First-principles data

- diamond cubic silicon in Fd3̄m, substitutional Te next to substitutional Pt: HSE net spin moment (charge +2) 0 μB, net spin moment (charge +1) 1 μB
- m-hafnium dioxide, Cu interstitial next to Hf-site Ca: HSE net spin moment (charge +2) 1 μB, net spin moment (charge +1) 0 μB, net spin moment (charge 0) 1 μB, net spin moment (charge -1) 0 μB, net spin moment (charge -3) 0 μB
- 4H-silicon carbide, C-site P next to Si-site Be: HSE (remark: another spin is within 0.1 eV) net spin moment (charge +1) 0 μB
- bixbyite indium sesquioxide, H interstitial next to an O vacancy defect: HSE (remark: the atom fills the vacancy) net spin moment (charge +1) 0 μB